DFT results

Cd2Te3Zn (space group Imm2)
functional: DFT (LDA)
remark: without LO-TO splitting
ω_max(Γ): 185 cm-1

AlLuMgO4 (space group I4mm)
functional: SevenNet-0 (machine-learned potential)
remark: without LO-TO splitting
ω_max(Γ): 895 cm-1